Within transition-state theory on optB88-vdW//r²SCAN+rVV10 (no better than guessing on published processes), the initial uptake of MoCl5 after the inhibitor pyridine (100 Pa; a full layer wherever it stays) on adsorbate-free Mo(110) against non-crystalline Si₃N₄ with 4.3 NH₂ and 4.3 NH per square nanometre (at 10 Pa precursor) (remark: r2SCAN+rVV10 missed its lab check on sticking probabilities; first steps on ideal surfaces, not a film's selectivity; one patch of a glass that a learned potential made; the slab has a lower form; this approach missed its lab check on selectivity; uptake on Mo(110) may be too high; uptake on Si3N4 may be too high) is found to have a log10 of the Mo(110)/Si₃N₄ uptake rate ratio at 250 °C of 0.0.